Compound	Symmetry	System	Theory	Cl height above the topmost atom of the film [Å]	Minimum distance between adsorbed Cl and its nearest Ti neighbor [Å]
TiSi2	Fddd, no. 70	free-standing (001) slab, 0.64 nm thick,, thickness of 3 atomic layers, top surface covered by an ordered layer of adsorbed chlorine at 5.1 atoms nm⁻², lattice parameters ordered a < b < c	r2SCAN	2.24	2.24